Computed values

PbSrPBr (R3m) by hybrid DFT (HSE06) -> calculated lowest direct band-gap energy E_dir 1.992 eV